amorphous InGaZnO₄ bearing 6.9 OH groups per square nanometer, surface O atom (bonded to Ga and In, and to Ga of the adsorbate; 0.4 Å below the adsorbate-free surface's top heavy atom; one of 2 alike) beside the adsorbed product of the step O-H* + O-GaEt2* → (O)2GaEt* + C2H6 (earlier: GaEt3 binds at O-H and loses Et as C2H6), coverage 0.86 per nm² by r2SCAN+rVV10 (remark: one small patch, and a learned potential made the glass; the surface is metastable, as it has a lower form; the product may have lower forms) → bond length O-Ga 1.89 Å, bond length O-In 2.05 Å, bond length O-Ga (to the adsorbate) 1.93 Å